formula & space group & system & functional & remark & formation energy (charge +2, Fermi level at VBM) [eV] & formation energy (charge +1, Fermi level at VBM) [eV] & formation energy (charge 0, Fermi level at VBM) [eV] \\
\hline
α-Ga2O3 & R-3c & O vacancy, in the growth that favours it most & r2SCAN with HSE06 band edges & further charges may be stable & -4.38 & -1.14 & 1.95 \\